First-principles data

Calculations on Cu2TcO4Cl3 (C2, No. 5) with a learned potential yield an energy difference E_alt − E_crystal for the most stable alternative structure found by a search (both relaxed solely with a machine-learning potential) of -30 meV per atom. Calculations on ScReC2 (P63/mmc, No. 194) with a learned potential yield an energy difference E_alt − E_crystal for the most stable alternative structure found by a search (both relaxed solely with a machine-learning potential) of 59 meV per atom. With a learned potential, we obtain for Mn4NF5 (P1, No. 1) an energy difference E_alt − E_crystal for the most stable alternative structure found by a search (both relaxed solely with a machine-learning potential) of -70 meV per atom. With a learned potential, we obtain for Be2Al2O5 (C2/m, No. 12) an energy difference E_alt − E_crystal for the most stable alternative structure found by a search (both relaxed solely with a machine-learning potential) of 52 meV per atom. With a learned potential, we obtain for Cs5AuSn4 (I-4, No. 82) an energy difference E_alt − E_crystal for the most stable alternative structure found by a search (both relaxed solely with a machine-learning potential) of 11 meV per atom.